Simulation summary

According to PBEsol ΔSCF on r2SCAN+rVV10 geometries, a C atom (bonded to 3 H and C; one of 2 alike) of intact adsorbed HNEt2 on hydroxylated monoclinic HfO₂ (-111) facet with 2.3 terminal OH and 2.3 μ-OH groups per nm² (coverage 0.76 per nm²) (remark: its lab check passed, but had no case like this) has a C 1s core ionization energy (relative to the vacuum level of the surface with no adsorbate, calibrated using one experimental peak) of 289.65 eV.

According to PBEsol ΔSCF on r2SCAN+rVV10 geometries, a C atom (in C2H5Zn; bonded to 2 H, C and Zn) of reacted ZnEt2 (split into C2H6OZn (with OH from the slab, on O) and C2H5 (on Ge)) on (2×1)-reconstructed Ge(100) surface with one Ge–OH and one Ge–H per dimer, all Ge–OH on the same side of the row (coverage 0.78 per nm²) (remark: its lab check passed, but had no case like this; other products may be lower) has a C 1s core ionization energy (relative to the vacuum level of the surface with no adsorbate, calibrated using one experimental peak) of 288.50 eV.

At the PBEsol ΔSCF on r2SCAN+rVV10 geometries level, a C atom (bonded to H and 2 C; one of 2 alike) of intact adsorbed CoCp2 on adsorbate-free cubic-phase TaN(100) with structural distortion (coverage 0.65 per nm²) (remark: its lab check passed, but had no case like this; the thin slab distorts; the surface is metastable, as it has a lower form; partly dissociated, with a bond stretched by over 18%; the slab is probably too thin, so it may be 0.4 eV off) shows a C 1s BE (vs. EF, one-point calibration to experiment) of 284.51 eV.

At the HSE06 ΔSCF on r2SCAN+rVV10 geometries level, a C atom (bonded to 3 H and Ga; C-Ga 2.00 Å; one of 2 alike) of intact adsorbed GaMe3 on β-Si₃N₄(10-10) slab terminated by 4.5 NH₂ and 4.5 NH per square nanometer of surface (coverage 0.76 per nm²) (remark: its lab check passed, but had no case like this) shows a C 1s core ionization energy (relative to the vacuum level of the surface with no adsorbate, calibrated using one experimental peak) of 287.66 eV.